{"formula": "rhombohedral Bi2Se3", "sg": "R-3m", "case": "Si substitutional on Bi", "xc": "DD-RSH-CAM", "nearest-neighbor Si-Se distance (charge state +1) [Å]": 2.29, "distance of the Si atom from the lattice site, charge +1 [Å]": 0.71}